Simulation summary

Crystal, Space group, Method, Remark, E − E(P2/c ordering) [meV/atom]
monoclinic intermetallic Pd4In3Sn3, "P2/m, monoclinic", r²SCAN+D3(BJ), doubtful: it includes the strain energy of another functional's geometry, -2.135